Simulation summary

Within HSE06, O vacancy in the vicinity of the a-SiO2/a-Al2O3 interface (4.4 Å from interface 1 in a-Al2O3, coordinated by 3 Al) (remark: one site in one model; a metastable level; the glass itself may hold the carrier; this method missed its lab check) is found to have a -1/-2 CTL referenced to the VBM of amorphous Al2O3 of 5.22 eV, a trap level (-1/-2) below EC of a-Al2O3 of 0.22 eV, a -1/-2 CTL referenced to the VBM of amorphous SiO2 of 5.73 eV and a trap level (-1/-2) below EC of a-SiO2 of 1.74 eV.